First-principles data

According to HSE12, Al₃Cu₂Pd (space group P4/mmm) has a calculated energy band gap of 0.00 eV.